Computed values

Q: What does r2SCAN give for orthorhombic AuTlSb (space group Pnma)?
A: The formation enthalpy is 0.0 eV per atom.